First-principles data

trigonal In<sub>2</sub>GaAlN<sub>4</sub> (P3m1) | SevenNet-l3i5 (machine-learned potential) | formation energy: -0.36 eV/atom
trigonal TiNb<sub>3</sub>Rh<sub>6</sub>Al<sub>2</sub> (P-3m1) | LAK (remark: doubtful: it includes the strain energy of another functional's geometry) | formation energy: -0.63 eV/atom
YInSe<sub>2</sub>Cl<sub>2</sub>, nanosheet, constrained to the YInTe<sub>2</sub>Cl<sub>2</sub> lattice | GLLB-SC | harmonic average of the effective mass of holes over crystal directions: 1.226 mₑ
Co3Ag (Imm2) | MACE-MPA-0 (machine-learned potential) | V/N: 12.8 A^3/atom
sinoite (disilicon dinitride oxide), +2% biaxial strain parallel to (100) | PBE+D3 | harmonic average of the effective mass of holes over crystal directions: 2.272 mₑ
orthorhombic TaMo (Cmmm), -0.8% biaxial strain parallel to (001) | MACE-MPA-0 (machine-learned potential) | strain energy: 2.322 meV per atom | average in-plane stress (tensile positive): -2.823 GPa
ZrNb5N6 (R32) | LAK (remark: doubtful: the average over energy may be far from the value at the Fermi level itself, and can even change the other way) | density of states within about 0.4 eV of the Fermi energy: 0.264 states/eV per atom
trigonal barium hafnium sulfide (P3m1) | GW (G0W0 from PBE) | calculated E<sub>g</sub> (direct): 2.705 eV